formula	space group	functional	B0 [GPa]
BaWS4 (barium tungsten sulfide)	P21/c	r2SCAN meta-GGA	21
Zn6In5GaAs6Te6	Pmm2	r2SCAN+rVV10	57
intermetallic La2Rh	Pnma	r2SCAN meta-GGA	46
Ba2HgSe2 (barium mercury selenide)	Cmcm	r2SCAN meta-GGA	26
Ag2Mg29GeO32	Cmmm	r2SCAN meta-GGA	162
NaAl7ON7H	C2/m	r2SCAN meta-GGA	140
Mn4AlB4 (manganese aluminum boride)	Immm	r2SCAN meta-GGA	155
KTiAs2	P63/mmc	r2SCAN meta-GGA	46
intermetallic LaGd	P63/mmc	r2SCAN meta-GGA	28
intermetallic TaPt10Cu4	I4/m	r2SCAN meta-GGA	241
AgAuSe	C2/m	r2SCAN meta-GGA	41
HfSn3O8 (hafnium tin oxide)	Pmn21	r2SCAN meta-GGA	212
CaY8PtTe8	R-3	r2SCAN+rVV10	55
Sc3Zn3N (scandium zinc nitride)	Fd-3m	r2SCAN meta-GGA	112
GaAl3O6	R3	r2SCAN+rVV10	254
intermetallic SrBi3	Pm-3m	r2SCAN meta-GGA	46